When a neutral C interstitial in Hf3TaAl2C2 in P3m1 (32-atom cell, from the pure elements) is calculated with SevenNet-l3i5 (machine-learned potential), the formation energy is 0.00 eV. We ran PET-MAD-S 1.6 (machine-learned potential) on a neutral B interstitial defect (B_i) in ZrN in I4/mmm, no. 139 (32-atom supercell at +1.6% equibiaxial strain parallel to (001), Zr-rich growth conditions) and found that its formation energy is 3.33 eV. We ran PET-OMat-S+D3(BJ) (machine-learned potential) on a neutral missing K atom (v_K) (8-fold site) in K2As3 in Fmmm, no. 69 (30-atom host supercell, K-rich regime) and found that its formation energy is 1.73 eV. When neutral Sc on the Sr site (Sc_Sr) in Sr2ScRuO6 in C2/m, no. 12 (supercell size: 30 atoms, reference: pure elements) is calculated with hybrid DFT (HSE06) (remark: not the ground state; doubtful: it includes the strain energy of another functional's geometry), the formation energy is -0.29 eV. When a neutral H interstitial defect (H_i) in InGa3P2As2 in Pmm2, no. 25 (supercell size: 32 atoms, reference: pure elements) is calculated with PBEsol+D3 (remark: doubtful: it includes the strain energy of another functional's geometry), the formation energy is 1.59 eV. We ran r²SCAN+SOC on a neutral missing Bi atom (v_Bi) (site 1 of 2) in Sc4AsBi3 in Cmmm, no. 65 (supercell size: 32 atoms, reference: pure elements) (remark: doubtful: it includes the strain energy of another functional's geometry) and found that its formation energy is 2.61 eV. We ran r²SCAN+D3(BJ) on a neutral missing As atom (v_As) (site 5 of 5) in Ga8P3As5 in Cm, no. 8 (supercell size: 32 atoms, reference: pure elements) (remark: doubtful: it includes the strain energy of another functional's geometry) and found that its formation energy is 3.56 eV. We ran hybrid DFT (HSE06) on neutral Mg on the Cu site (Mg_Cu) (site 1 of 2) in MgCu6Al in P-6m2, no. 187 (supercell size: 24 atoms, reference: pure elements) (remark: doubtful: it includes the strain energy of another functional's geometry) and found that its formation energy is 0.72 eV. We ran SCAN on neutral Al on the Ir site (Al_Ir) in IrCoNi2Al4 in I4mm, no. 107 (supercell size: 32 atoms, reference: pure elements) (remark: doubtful: it includes the strain energy of another functional's geometry) and found that its formation energy is 2.64 eV. We ran r²SCAN+D3(BJ)-ATM on a neutral missing Mo atom (v_Mo) in a sheet of NbMoSe4 (supercell size: 36 atoms, reference: pure elements) and found that its formation energy is 4.70 eV. When a neutral missing K atom (v_K) in KNaHgTe2 in I-4m2, no. 119 (supercell size: 25 atoms, reference: pure elements) is calculated with DFT (LDA) (remark: doubtful: it includes the strain energy of another functional's geometry), the formation energy is 2.88 eV. We ran r²SCAN+rVV10 on a neutral Si vacancy in Fe3Co4Si in I4/mmm (32-atom cell, from the pure elements) (remark: doubtful: it includes the strain energy of another functional's geometry) and found that its formation energy is 3.33 eV. We ran DFT (r2SCAN) on a neutral Cu vacancy (site 3 of 5) in NiCu7 in P2/m (32-atom cell, Ni-rich) and found that its formation energy is 1.48 eV. We ran rVV10 on neutral Ni on the Se site (Ni_Se) in NbNi2Te2Se in P-1, no. 2 (supercell size: 36 atoms, reference: pure elements) and found that its formation energy is 2.64 eV. When a neutral Nb-on-Au antisite in NbAu2 in I4/mmm (27-atom cell, Nb-rich) is calculated with PET-OMat-S (machine-learned potential), the formation energy is 0.09 eV. When a neutral Ga-on-La antisite in LaSc2Ga2 in I4/mmm (25-atom cell, from the pure elements) is calculated with DFT (PBEsol), the formation energy is 3.02 eV.